{"compound": "4H-SiC(000-1), with one H on each top C atom, after adsorbing 1.0 HF per nm²", "system": "reaction HF(g) → HF(surface, split or whole), 0.98 nm² cell", "method": "(RPA+rSE)@PBEsol//r²SCAN+rVV10", "remark": "r2SCAN+rVV10 missed its lab check on metals; a rebuilt layer, which a real surface needn't reach; on the hexagonally stacked one of this polytype's two terraces", "mean ΔE_rxn from zero up to this coverage [eV]": -0.93}
{"compound": "reaction RuO(cymene)* → Ru(cymene)* + O* on Ru(10-15) precovered with 8.9 O per nm²", "system": "1.69 nm² cell, cymene: p-cymene", "method": "rev-vdW-DF2", "remark": "this method missed its lab check on clean surfaces' barriers; the layer rearranges into a higher form than its reference, and a lower one may exist; the layer has a lower arrangement that the search missed; the search may have missed a lower arrangement of the layer", "transition-state energy relative to the adsorbed reactant [eV]": 0.22}
{"compound": "a free-standing (111) film of 6 cation layers cut from polar orthorhombic (Pca21) ZrO2", "system": "polar axis c, 1×2 cell, with 2 × (OH⁻ added on the positive face and H⁺ added on the negative face), doped with 2 Y for Zr and 1 O vacancy per 92 Å² cell, dopants in the middle layers", "method": "LDA on r²SCAN+rVV10 geometries", "remark": "not checked against measurements", "dopant solution energy (bixbyite Y2O3 consumed, monoclinic ZrO2 formed) [eV per Y]": 0.385}
{"compound": "silicon", "system": "Ti_i center, charge 0, spin 1, about C3v symmetry, nucleus: Ti with 10 Si at 2.43 to 2.78 Å, part of the defect and with the most spin", "method": "PBEsol on HSE06 geometries", "remark": "not checked against measurements; the ground state is unsure", "nuclear quadrupole coupling constant CQ of ⁴⁷Ti [MHz]": -7.11}
{"compound": "β-gallium(III) oxide", "system": "H_i-Li_Ga complex, charge 0, spin 1/2, on the Ga site with 4 O at a mean 1.84 Å, about C1 symmetry, nucleus: O with 3 Ga at 1.85 to 2.00 Å, 2.5 Å from the atom with the most spin", "method": "HSE06 hybrid DFT", "p-orbital spin population in the atom's PAW sphere [electrons]": 0.120}
{"compound": "Ni(CH2CHCH2)Cp adsorbed on Ni-terminated δ-Ni2Si(100) (axes b < a < c) precovered with 4.8 I per nm²", "system": "periodic surface cell of 1.05 square nanometres", "method": "r²SCAN+rVV10//rev-vdW-DF2", "remark": "the same calculation in rev-vdW-DF2 missed its lab check on clean surfaces; it binds differently on the clean surface", "ΔE_ads relative to the clean surface (positive = weaker adsorption) [eV]": 2.58}
{"compound": "monoclinic HfO2", "space_group": "P21/c", "system": "La on Hf's site next to W on Hf's site, charge +2, spin 1/2, about C1 symmetry, nucleus: O with 1 O at 2.09 Å and 4 Hf at 2.19 to 2.56 Å, with the most spin", "method": "DD-PBE0 on HSE06 geometries", "¹⁷O isotropic hyperfine coupling constant [MHz]": -69.7, "anisotropic ¹⁷O hyperfine coupling constant b (A∥ = a + 2b) [MHz]": -81.2, "e²qQ/h for ¹⁷O [MHz]": -7.53, "Voronoi spin population of the atom [electrons]": 0.498}
{"compound": "W replacing Al at the Σ = 3 (112)[1-10] symmetrical tilt grain boundary in Cu3Au-type Al3Sc", "system": "GB solute coverage = 0.61 atoms nm⁻²", "method": "r2SCAN meta-GGA", "remark": "not checked against measurements", "ΔE_seg, most stable site, referenced to the like site in bulk Al3Sc (negative for binding) [eV]": -0.69}
{"compound": "the aqueous cleavage of the Sb-O bond of Sb(OH)2-OSb(OH)2 (a cluster model of the native oxide of a III-V compound of Sb) by H3PO4", "system": "3 further explicit waters, etchant at 1 mol/L, an alternative to the lowest path found, associative path", "method": "ωB97M-V/C-PCM//B3LYP-D4", "remark": "this method missed its lab check; rough, as a constrained structure stands in for a saddle", "Gibbs free energy barrier at 25 °C (largest rise from the reactants or any preceding minimum) [kJ mol⁻¹]": 69.0}
{"compound": "unsupported w-AlN(0001) film (P6_3mc, 7 cation layers)", "system": "2×2 cell, 3 OH⁻ on the positive face and 3 H⁺ on the negative face, 1 Y substituting Al per 33 Å² cell, dopants in the outermost cation layer of the negative face", "method": "r²SCAN+rVV10", "remark": "not checked against measurements; includes a lasting rearrangement of the host", "average change in bond vectors upon doping, cation layer 7 counted from the polarization-positive face [Å]": 0.48}
{"compound": "Ti", "space_group": "P63/mmc", "system": "Co on Ti's site at the I2 stacking fault on (0001)", "method": "PBEsol on r²SCAN geometries", "remark": "not checked against measurements; a lower structure may be missing; this method finds another magnetic state", "segregation energy at the site closest to the fault plane (negative = bound) [eV]": 0.006}
{"compound": "zircon-type hafnium silicate", "system": "H_i-Al_Si complex, charge -1, spin 1/2, about C1 symmetry, nucleus: Si with 4 O at 1.63 to 1.64 Å, 1.95 Å from the atom with the most spin", "method": "HSE06 hybrid DFT", "remark": "this charge is never the stable one; the isotropic part lacks core polarization", "²⁹Si A-tensor principal component of least magnitude [MHz]": 21.9, "²⁹Si A-tensor principal component of second-largest magnitude [MHz]": 26.5, "silicon-29 hyperfine interaction along the principal axis of strongest coupling [MHz]": 27.0}
{"compound": "an O vacancy with added 2 H near the interface of amorphous Al2O3 on monolayer WSe2", "system": "1.7 Å into the amorphous Al2O3 from interface 1", "method": "r²SCAN+rVV10", "remark": "one site in one model; not checked against measurements", "binding energy (positive if bound) relative to 2 separate atoms of interstitial H 4.8 Å into the amorphous Al2O3 (Fermi level at mid-gap of monolayer WSe2) [eV]": 1.00, "binding energy (positive if bound) relative to 2 separate atoms of interstitial H 4.8 Å into the amorphous Al2O3 (Fermi level at the CBM of monolayer WSe2) [eV]": 1.94}
{"compound": "unsupported w-ZnO(0001) film (P6_3mc, 6 cation layers)", "system": "OH⁻/H⁺ adsorbed on the positive/negative polar surface, 2 of each per 2×2 supercell of area 36 Å²", "method": "r²SCAN+rVV10", "remark": "not checked against measurements", "γ_surf (mean of both faces, relative to the crystal and free H2O at 0 K) [J/m^2]": 0.61, "E − E(bulk P63mc wurtzite + free H2O) at 0 K [meV per cation]": 115.6}
{"compound": "alpha-Al2O3", "space_group": "R-3c", "system": "As on Al's site, net spin 0 μB at charge -2 and 1 μB at charge -3", "method": "DD-r²SCAN", "remark": "one charge is never the lowest (negative U)", "triple acceptor level (−2/−3) above Ev [eV]": 8.66, "triple acceptor level (−2/−3) below Ec [eV]": 1.49}
{"compound": "wurtzite GaN", "space_group": "P63mc", "system": "F on N's site next to Mg on Ga's site, charge 0, spin 1/2, about C1 symmetry", "method": "PBEsol on HSE06 geometries", "remark": "this charge is never the stable one", "total fluorine spin population [electrons]": 0.12, "total gallium spin population [electrons]": 0.47, "total magnesium spin population [electrons]": 0.03, "total nitrogen spin population [electrons]": 0.38}
{"compound": "a single Os adatom on Pt(111)", "method": "r²SCAN+rVV10", "remark": "this method missed its lab check on metal adatoms; the program warned about an electronic state", "adatom binding energy relative to the free atom (negative = bound) [eV]": -5.530}
{"compound": "anatase TiO2 with 1 B for Ti and 1 Ta for Ti in 16 formula units", "system": "lowest arrangement found, stress-free, space group P1, the ideal anatase cell's axes a ≤ b", "method": "DFT (PBEsol)", "remark": "not checked against measurements; the cell is polar, so this may be a frozen ferroelectric's response; includes local shifts around the defects", "ionic polarisation using formal charges [μC cm⁻²]": 11.0}
{"compound": "palladium silicide", "space_group": "#189", "system": "Fe2P-type phase, stretched in the [2-1-10] direction under uniaxial stress conditions", "method": "r2SCAN meta-GGA", "lowest phonon frequency at 13.8% tensile strain (small-supercell wavevectors, translational modes excluded, negative if imaginary) [THz]": 0.88}
{"compound": "gaseous Cu(acac)(PH3)", "system": "name: (acetylacetonato)(phosphine)copper", "method": "G0W0@ωB97X-D3(BJ)//ωB97X-D3(BJ)", "remark": "not checked against measurements", "negative of the energy of occupied level 19 relative to vacuum, counted from the highest, degenerate levels grouped [eV]": 18.7, "negative of the energy of occupied level 20 relative to vacuum, counted from the highest, degenerate levels grouped [eV]": 21.9, "negative of the energy of occupied level 21 relative to vacuum, counted from the highest, degenerate levels grouped [eV]": 22.0, "negative of the energy of occupied level 22 relative to vacuum, counted from the highest, degenerate levels grouped [eV]": 23.4, "negative of the energy of occupied level 23 relative to vacuum, counted from the highest, degenerate levels grouped [eV]": 24.0, "negative of the energy of occupied level 24 relative to vacuum, counted from the highest, degenerate levels grouped [eV]": 30.7}
{"compound": "amorphous 4:1:1 indium-gallium-zinc oxide", "system": "In atom (bonded to 5 O; to 4 O without the defect; 2.48 Å from the defect) at an O vacancy holding two H (charge +2; as one H on metal and a hydroxyl; the missing O was bonded to 4 In; nearest metals In at 2.1 Å, In at 2.3 Å, In at 2.5 Å, In at 2.6 Å and Ga at 3.3 Å)", "method": "r2SCAN meta-GGA", "remark": "not checked against measurements; a learned potential made the glass; without the cell's charged background, about 0.2 eV higher per unit of positive charge; with the core hole its sign may differ", "In 1s binding energy shift in the initial-state approximation, relative to the In mean in the pristine film [eV]": 0.40, "In 1s binding energy shift in the initial-state approximation, relative to the same atom without the defect [eV]": 0.31}
{"compound": "monolayer H-WTe2 on a monolayer of polar CuInP2S6", "system": "√3×√3 on 1×1 cells, rotated by 30°, the polar layer strained to fit, as the polar layer's dipole switches from away from H-WTe2 to toward it", "method": "rev-vdW-DF2", "remark": "not checked against measurements", "change in electrostatic potential difference (top vacuum minus bottom vacuum) [V]": 0.876, "change in the valence band offset (H-WTe2's edge minus the polar layer's) [eV]": -0.378, "change in the conduction band offset (H-WTe2's edge minus the polar layer's) [eV]": -0.517, "change in the mean electrostatic potential at H-WTe2's atoms relative to the polar layer's [V]": 0.467}
{"compound": "bare Ni(111) surface", "system": "ordered monolayer of the thiol C12H23F3S (R-SH → RS* + ½ H2, R = 12,12,12-trifluorododecyl), packing density 3.21 molecules/nm², 1 per supercell", "method": "optB88-vdW on rev-vdW-DF2 geometries", "remark": "this kind of calculation missed its lab check; such changes were mostly too negative; noisy by about 0.05 eV", "ΔWF upon coating [eV]": -0.97}
{"compound": "hexagonal lanthana", "space_group": "#164", "system": "Va_La-Hf_La complex, lowest-energy structure taken separately for each charge", "method": "r2SCAN meta-GGA", "remark": "not checked against measurements", "lowest principal elastic dipole moment at charge 0 (positive sign: defect expands the lattice) [eV]": 0.8, "median of the three elastic dipole tensor eigenvalues for the defect with charge 0 (positive when the crystal tends to expand) [eV]": 4.8, "largest principal value of the elastic dipole tensor in charge state 0 (positive for lattice expansion) [eV]": 6.4}
{"compound": "isolated Co adatom on Mo(110) whose top layer contains Cu at a fraction of 1/4", "method": "DFT (PBEsol)", "remark": "not checked against measurements; functionals disagree on its spin; the added element's arrangement is assumed", "activation energy for adatom hopping along the easiest direction [eV]": 0.762, "E_exch, barrier for swapping with a top-layer atom [eV]": 0.798}
{"compound": "rearranged bare monoclinic ZrO2(001) after adsorption of 16.8 HF/nm²", "system": "in-plane supercell area: 1.07 nm2", "method": "HSE06//r²SCAN+rVV10", "remark": "a rebuilt layer, which a real surface needn't reach", "valence band maximum of the slab's upper half relative to vacuum [eV]": -8.95, "CBM of the slab's upper half vs. vacuum [eV]": -3.08}
{"compound": "anatase titanium dioxide", "space_group": "#141", "system": "N_O-Al_Ti complex, charge +1, spin 1/2, about Cs symmetry, nucleus: Ti with 5 O at 1.87 to 2.02 Å and 1 N at 1.95 Å, 1.95 Å from the atom with the most spin", "method": "HSE06 hybrid DFT", "p-orbital spin population in the atom's PAW sphere [electrons]": -0.002, "d-projected spin magnetization within the atom's PAW sphere [electrons]": 0.002}
{"compound": "cleavage of the Si–O bond by aqueous OH⁻ in the Si(OSiH3)(OH)2-OSiH3 cluster model of SiO2", "system": "4 additional explicit water molecules, 1 M etchant, associative mechanism", "method": "r²SCAN-D4/SMD//B3LYP-D4", "remark": "this method missed its lab check", "Gibbs free energy barrier at 25 °C (largest rise from the reactants or any preceding minimum) [kJ mol⁻¹]": 65.8, "log10 of the Eyring rate constant per bond (s⁻¹) at 25 °C and 1 M etchant": 1.3}
{"compound": "Q³ α-cristobalite SiO2(101) surface (4.9 SiOH nm⁻²)", "system": "loss peak (mostly the antisymmetric C-H stretch of CH3 bonded to N; the higher in wavenumber of 2 such) in the infrared difference spectrum (after less before, reacting groups only, field normal to the surface, 20 cm-1 line width) of the step O-Hf(C5H5)(NMe2)(OH)* + H2O → O-Hf(C5H5)(OH)2* + HNMe2 (earlier: HfCp(NMe2)3 binds at O-H and loses NMe2 as HNMe2, then H2O replaces the grafted group's NMe2 with OH, releasing HNMe2), slab model with a cell area of 1.6 nm²", "method": "r²SCAN+rVV10", "remark": "not checked against measurements; the product may have lower forms", "IIR lost per cell (one line of equal height) [km/mol]": 2.0}
{"compound": "heavily Ge-doped InAlP2 (P-4m2) with 6.25% substitution on the Al sublattice (6.8×10²⁰ cm⁻³)", "system": "periodically doped ordered alloy, neutral impurities, r2SCAN cell parameters from before doping, excluding SOC", "method": "r2SCAN meta-GGA", "remark": "not checked against measurements", "calculated VBM-referenced mean energy of the in-gap impurity band (IB) for minority spin [eV]": 1.87, "calculated bottom of the in-gap minority-spin impurity band, measured from the valence band maximum [eV]": 1.68, "calculated upper limit of the minority-spin band of impurity gap states above the valence-band maximum (VBM) [eV]": 1.98, "electron filling of the in-gap impurity band (minority spin) [%]": 2, "Ge contribution to the minority-spin impurity band in the band gap [%]": 27, "contribution of the atoms neighboring Ge to the minority-spin in-gap impurity band [%]": 39}
{"compound": "reaction Ti(CH3)2Cp2* → Ti(CH2)(CH3)Cp2* + H* on Si-terminated C54-TiSi2(111) precovered with 17.6 Ti per nm²", "system": "periodic surface cell of 1.82 square nanometres", "method": "r²SCAN+rVV10//rev-vdW-DF2", "remark": "the same calculation in rev-vdW-DF2 missed its lab check on clean surfaces' barriers; the program warned about an electronic state", "TS energy vs. gas-phase reactant [eV]": -2.77}
{"compound": "(Ca, Ti)-codoped w-GaN with Ca on 8.33% and Ti on 8.33% of cation sites", "system": "film orientation (0001), 0% biaxial strain, single quasi-random Ga40Ca4Ti4N48 supercell, mono-domain", "method": "r²SCAN+rVV10", "clamped-ion contribution to the piezoelectric constant e33 [C/m²]": -0.88, "e33 (internal-strain contribution) [C/m²]": 2.03, "C33 (clamped-ion) [GPa]": 408}